α-cristobalite SiO₂(101) at a surface chlorine density of 4.9 nm⁻², etch step (*O)3SiCl + H2O(g) → (*O)3Si(OH) + HCl(g) (H2O replacing Cl), 1.63 nm² cell by ωB97M-V//r2SCAN+rVV10 (remark: not checked against measurements) → adsorption energy before reaction (negative if bound) -0.29 eV, reaction energy (from the separated reactants to the separated products) -0.18 eV, reaction energy (from the separated reactants to the adsorbed products, before desorption) -0.43 eV, desorption energy of the gaseous product 0.24 eV
Si(001)-(2×1) with all other surface sites capped by Br, reaction B2H6(g) → BH3* + BH3(g) (dissociative adsorption) at the two atoms of one dimer (bare Si and bare Si), 2.36 nm² cell by HSE06-D3(BJ)//r2SCAN+rVV10 (remark: not checked against measurements) → adsorption energy before reaction (negative if bound) -0.53 eV, reaction energy (from the separated reactants to the separated products) -0.09 eV